DFT results

[r2SCAN] Ir in Fm-3m, no. 225, O_Ir–S_Ir defect pair, with both O and S off-center,, 108-atom supercell, d(O–S) = 5.41 Å, site separation 4.72 Å, no common host neighbours, O coordinated by 3 Ir, S by 4 Ir: nearest S–Ir separation = 2.36 Å, S off-site displacement = 0.60 Å